DFT results

formula & symmetry & system & method & d_min(Zn–O), q = 0 [Å] & displacement of Zn from the lattice site in charge state 0 [Å] \\
\hline
cubic SrTiO3 & Pm-3m, #221 & Zn substitutional on Ti & DD-RSH-CAM & 1.98 & 0.13 \\